With revTPSS, we obtain for zinc-blende magnesium selenide (F-43m, cubic) a total energy with respect to the NaCl-type structure of 53.52 meV per atom.